Calculated properties

We ran DFT-r2SCAN on Pd6SnSb in P4/mmm, No. 123 and found that its electrons per atom (filled shells, Sb 5s) is 1.6, its band centre from the Fermi level (filled shells, Sb 5s) is -10.15 eV, its electrons per atom (filled shells, Sb 5p) is 3.0 and its band centre from the Fermi level (filled shells, Sb 5p) is -5.06 eV.